ZrSn3TeSe7 (#6); rev-vdW-DF2 (remark: doubtful: it includes the strain energy of another functional's geometry); mixing energy relative to ZrSn3Se8 and ZrSn3Te8 in the P2/m structure: 6.105 meV per atom
ZrSn3Te7Se (#6); rev-vdW-DF2 (remark: doubtful: it includes the strain energy of another functional's geometry); mixing energy relative to ZrSn3Se8 and ZrSn3Te8 in the P2/m structure: -5.911 meV per atom